Simulation summary

r²SCAN run on strontium molybdenum oxide SrMo2O7 (P-1, triclinic) finished: magnetization M = 0.00 μ_B/atom
r²SCAN run on MnReO5 (I-4) finished: maximum atomic magnetic moment μ_max = 3.07 Bohr magnetons, magnetic polarization J = 0.00 T, energy change from FM to the most stable non-FM ordering = -28.8 meV per magnetic atom